DFT results

With HSE06, we obtain for Sc19SbGe12 (space group P312) a density of states within about 0.4 eV of the Fermi level of 0.437 states/eV per atom. Calculations on Si substituting for Ge (site 1 of 3) in La2Ni3AlGe4 (space group C222) (1 in 12) with r2SCAN yield a density of states within about 0.4 eV of the Fermi level of 0.401 states/eV per atom. Calculations on Hf6TiC7 (space group R-3m) with r2SCAN yield a density of states within about 0.4 eV of the Fermi level of 0.129 states/eV per atom. With r2SCAN, we obtain for TiCo (space group Cmcm) a density of states within about 0.4 eV of the Fermi level of 0.592 states/eV per atom. With rev-vdW-DF2, we obtain for the neutral Vac_Ag defect (site 3 of 3) in Ba6Ag5Ga (space group C2/m) (24-atom cell) a density of states within about 0.4 eV of the Fermi level of 0.790 states/eV per atom. Calculations on Sn4Ge6SiC (space group Cm) with r2SCAN-L yield a density of states within about 0.4 eV of the Fermi level of 0.114 states/eV per atom. With PBEsol, we obtain for Ta7Ir (space group Pm-3) a density of states within about 0.4 eV of the Fermi level of 0.867 states/eV per atom. With AM05, we obtain for the C_N defect (site 2 of 7) in Cr2Ti3Hf2N7 (space group R3m) (14.3% C) a density of states within about 0.4 eV of the Fermi level of 0.533 states/eV per atom, a spin polarisation near the Fermi level of -0.47 %, a net spin moment of the cell of 2.27 μB and a largest spin moment on one atom of 2.272 μB.